First-principles data

Calculations on NiAg2Cu5 [Cm] with HSE06 yield a theoretical energy band gap of 0.00 eV.

Calculations on the (100) surface of PdAu [Pmma] (9.3 Å film) with MS1 yield an E_vac − EF of 5.26 eV.

With HISS, we obtain for a neutral O interstitial in Hf4SnC2Bi [P-6m2] (32-atom cell) a D(E) averaged from about 0.4 eV below to about 0.4 eV above EF of 0.289 states/eV per atom.

Calculations on the (010) surface plane of Ga₂La₅ [Ibam, orthorhombic] (15.0 Å thick film) with MACE-MPA-0 (machine-learned potential) yield a surface energy γ of 0.77 J/m2.

With BLYP, we obtain for Y₄GeSnSe₂ [I4̄m2, tetragonal] a D(E) averaged from about 0.4 eV below to about 0.4 eV above EF of 0.219 states/eV per atom.

With r2SCAN, we obtain for the (112̄0) surface plane of AlAuNb [P6̄m2, hexagonal] (6.6 Å thick film) (remark: doubtful: the smearing may have much effect on the result) an E_vac − EF of 4.68 eV.

With r2SCAN, we obtain for InIrSc₂O₈ [Cmmm, orthorhombic] an a of 6.635 Å, a length of lattice vector b of 6.752 Å and a c of 6.466 Å.

Calculations on RbWCl6 [R-3m] with r2SCAN (remark: doubtful: the cells may be in different spin or electronic states, so their differences needn't come from the stated change) yield a D(E) averaged from about 0.4 eV below to about 0.4 eV above EF of 0.891 states/eV per atom.